Calculated properties

r2SCAN predicts that an O atom (bonded to 2 In and 2 Ga; 2.86 Å from the defect) (the higher in coupling of 2 such) at an O vacancy with one H 3.5 Å away (charge -1; as H on metal; the missing O was bonded to 3 In and 1 Zn; the metals nearest to the vacant site are Zn at 1.5 Å, Zn at 1.7 Å, Zn at 1.8 Å, Zn at 2.4 Å and Zn at 3.2 Å) in amorphous form of InGaZnO4 (remark: such values missed their lab check; a learned potential made the glass; metals trap two of the electrons, and in HSE06 such forms are almost never as stable as charge +1; includes a lasting rearrangement of the glass) has a ¹⁷O quadrupolar coupling constant C_Q of 2.26 MHz and a ηQ of 0.42.
LAK on r2SCAN geometries predicts that an O atom (bonded to 2 In, 1 Ga and 1 Zn; 3.06 Å from the defect) at an O vacancy with one H 2.9 Å away (charge -1; as H on metal; the missing O was bonded to 2 In and 2 Ga; the metals nearest to the vacant site are Zn at 0.9 Å, In at 2.2 Å, In at 2.4 Å, Ga at 2.6 Å and Zn at 3.4 Å) in amorphous In-Ga-Zn oxide (In:Ga:Zn = 2:3:1) (remark: such values missed their lab check; a learned potential made the glass; metals trap two of the electrons, and in HSE06 such forms are almost never as stable as charge +1) has a ¹⁷O quadrupolar coupling constant C_Q of 2.75 MHz.
r2SCAN+rVV10 gives an antipolar o-Hf0.5Zr0.5O2 (001) film (Pbca, freestanding, 6 cation layers thick) (10.0 × 5.2 × 5.1 Å indexing cell, Hf,Zr alternating planes, bare, 1 Sr_Hf with 1 V_O per 53 Å² cell, surface-cation-layer dopants) (remark: not checked against measurements) a dopant formation energy with rock-salt SrO as source and monoclinic HfO2 as sink of -1.314 eV per Sr and a vacuum-level step change ΔΔE_vac (doped minus undoped, dopant side minus opposite side) of -0.70 eV.
RPBE on r2SCAN geometries gives Cr_i diffusion in TiB2 (P6/mmm) (remark: not checked against measurements; may not be converged with the cell's size) a formation energy of the highest transition state for Cr migration, referenced to bulk Cr of 9.74 eV.
rev-vdW-DF2 predicts that an ordered monolayer of the thiol C11H24S (R-SH → RS* + ½ H2, R = undecyl) on Al(111) (clean surface) (coverage 4.84 molecules nm⁻², 1 per surface cell) (remark: this kind of calculation missed its lab check) has a coating thickness t (highest atom of the surface before coating to highest atom of the monolayer, H ignored) of 13.7 Å.
binary-encounter-Bethe (BEB) theory on Hartree-Fock orbitals with an ωB97M-V threshold predicts that gaseous Ti(CH2Ph)Cl3 (name: (benzyl)trichlorotitanium) (remark: not checked against measurements) has a total electron ionization (EI) cross-section maximum of 26.2 Å² and an electron energy at the ionization cross section maximum of 74 eV.
r2SCAN+rVV10 predicts that SiMe3(NMe2) adsorbed on Pt(111), with a quarter layer of O in fcc hollows (2×2) (molecularly adsorbed at 0.94 per nm²) has an adsorbate net charge from Bader analysis of 0.38 e and a ΔΦ of -1.38 eV.
LDA gives perovskite CaTiO3 with 1 Mg for Ti and 1 W for Ti in 8 formula units (lowest arrangement found, stress-free, space group P1, pseudocubic axes a ≤ b ≤ c, single domain at 0 K and fixed strain) (remark: the same calculation in r2SCAN+rVV10 missed its lab check; the cell is polar, so this may be a frozen ferroelectric's response; r2SCAN+rVV10 overestimates undoped CaTiO3's permittivity) a secant permittivity along b between ±1 MV/cm of 112, a ΔPb at 1 MV/cm (stiffer polarity) of 9.79 μC/cm2, a stored energy density ∫E dP from 0 to 1 MV/cm along b, on the stiffer side of the P–E curve of 4.32 J/cm³, a ΔPb from 0 to 1 MV/cm (E ∥ b, softer sense) of 9.79 μC/cm2 and a dielectric energy density at 1 MV/cm applied in the more easily polarised sense of the b axis of 4.35 J/cm³.
harmonic transition-state theory on r2SCAN+rVV10//rev-vdW-DF2 gives decomposition of adsorbed Al(C2H5)3F to adsorbed Al(C2H5)2F and adsorbed C2H5 on Al/Ru-terminated RuAl(110) (remark: the same calculation in rev-vdW-DF2 missed its lab check on barriers; the slab's lower magnetic state isn't used) a log10 of the site-normalized backward rate constant in s⁻¹ at unit coverages, 300 °C of 6.4.
DD-RSH-CAM + a hydrogenic model with r2SCAN's band mass predicts that Be on Al's site in Al4Sb3As (P-43m) (an ordered alloy) (remark: spin-orbit coupling matters here, and is left out; this method missed its lab check) has an acceptor ionization energy (0/-) of 0.06 eV and a (0/-) defect level below the bottom of the conduction band of 1.41 eV.
B3LYP-D4/C-PCM predicts that the first transition state in the aqueous cleavage of the Si-O bond of Si(OH)2-O in the ring Si(OH)2O(SiH2O)4 (a cluster model of SiO2) by HO2⁻ (keeping its O-O bond) (3 further explicit waters, etchant at 1 mol/L, associative path; at this point: Si-O forms) has a Si-O bond distance (bond to the leaving group) of 1.649 Å, an absolute value of the imaginary frequency of 131 cm-1, an incipient Si–O bond length of 2.369 Å and a ∠(incoming group···central atom–leaving group) of 82 deg.
PBEsol gives anatase TiO2 with 2 Al for Ti and 1 O vacancy in 32 formula units (lowest arrangement found, stress-free, space group C2/m, the ideal anatase cell's axes a ≤ b, single domain at 0 K and fixed strain) (remark: the same calculation in r2SCAN+rVV10 missed its lab check) a secant permittivity along b between ±1 MV/cm of 57.2, a b-axis polarisation at 1 MV/cm relative to zero field of 4.98 μC/cm2 and a stored energy density at 1 MV/cm along the b axis of 2.47 J/cm³.
HSE06 gives a ruthenium substitutional on germanium (Ru_Ge) in argutite (GeO2) (spin state with total moment 2 μB for defect charge 0 and 1 μB for defect charge -1) (remark: such energies were too low in their lab check) a classical (Franck-Condon) emission energy for radiative electron capture at charge 0 of 0.13 eV, a vertical absorption energy for exciting an electron from the defect at charge -1 to the conduction band of 1.61 eV, a vertical emission energy for radiative capture of a hole by the defect in charge state -1 of 2.16 eV and an E_opt (vertical), hole photoionization to the valence band from charge 0 of 3.65 eV.
optB88-vdW//rev-vdW-DF2 predicts that decomposition of adsorbed HCOOH to adsorbed HCO and adsorbed OH on Rh(111) with 9.9 preadsorbed F atoms per nm² (in-plane cell area 1.01 nm²) (remark: not checked against measurements) has a reaction energy for separately adsorbed reactants and products of 1.13 eV.
HSE06 on r2SCAN geometries gives an O atom (bonded to 1 In and 3 Zn; 3.57 Å from the defect) at interstitial H (charge +1; as a hydroxyl; nearest metals Zn at 2.2 Å, Zn at 2.3 Å, Zn at 2.5 Å, Zn at 2.7 Å and Zn at 2.7 Å) in amorphous In-Zn mixed oxide with a molar In-to-Zn ratio of 1:3 (remark: such values missed their lab check; a learned potential made the glass) a ¹⁷O quadrupolar coupling constant C_Q of 0.83 MHz.
ωB97M-V/SMD//B3LYP-D4 predicts that the SiF3-OSi(OH)3 cluster model of SiO2 at the first transition state of silicon–oxygen bond scission by HF2⁻ in water (6 further explicit waters, etchant at 1 mol/L, associative path; at this point: Si-F forms) has a Wiberg index of the scissile Si–O bond to the leaving group of 0.77, an IAO charge on the central Si atom of 2.09 e, a net atomic charge of the leaving O from IAO population analysis of -1.02 e and a forming-bond Si–F Wiberg index of 0.18.